Computed values

wurtzite aluminum phosphide [P6₃mc, No. 186]
functional: r²SCAN+D3(BJ)-ATM
bulk modulus K: 93 GPa
experiment: AlP (F-43m): bulk modulus = 95 GPa

CuZrSiAs [P4/nmm, No. 129]
functional: DFT (PBEsol)
cell parameter a: 3.638 Å
unit cell dimension c: 9.513 Å
mass per unit volume: 6.801 g/cm^3
mean distance to the closest neighbouring atom: 2.572 Å
shortest interatomic distance: 2.492 Å
experiment: a = 3.674, c = 9.571 Å (CuZrSiAs type)

CuS [Cmcm], (001) surface, 21.1 Å film
functional: DFT-LDA
electronic density of states near the Fermi level (within about 0.2 eV): 0.223 states/eV per atom

NiPdSi₂ [Pmn2₁, No. 31], (010) facet, 10.7 Å thick film
functional: DFT (r2SCAN)
work function φ: 4.8 eV